Calculated properties

optB88-vdW//r2SCAN+rVV10 predicts that the reaction Mo(NMe2)4 → Mo(NMe2)3* + NMe2* (with one of the surface's OH2 pulled off it and onto the Mo in the product's settled form; Mo(NMe2)4 = tetrakis(dimethylamido)molybdenum) on non-crystalline Ta₂O₅ with 4.7 surface OH groups per square nanometer (supercell area of 1.27 nm²) (remark: not checked against measurements; one patch of a glass that a learned potential made; the slab has a lower form) has a reaction energy before product desorption, relative to the separated reactants, with the surface annealed of -1.62 eV.